nowackiite (As<sub>4</sub>Cu<sub>6</sub>S<sub>12</sub>Zn<sub>3</sub>) | r2SCAN meta-GGA | rms displacement along one axis (S, 0 K): 5.1 pm | rms displacement along one axis (S, 300 K): 9.7 pm | rms displacement along one axis (Cu, 0 K): 5.2 pm | rms displacement along one axis (Cu, 300 K): 12.2 pm | rms displacement along one axis (Zn, 0 K): 4.8 pm | rms displacement along one axis (Zn, 300 K): 10.9 pm
TiSnO4 in I41md | r2SCAN meta-GGA | rms displacement along one axis (O, 0 K): 5.3 pm | rms displacement along one axis (O, 300 K): 7.1 pm | rms displacement along one axis (Ti, 0 K): 4.1 pm | rms displacement along one axis (Ti, 300 K): 7.2 pm | rms displacement along one axis (Sn, 0 K): 3.0 pm | rms displacement along one axis (Sn, 300 K): 5.6 pm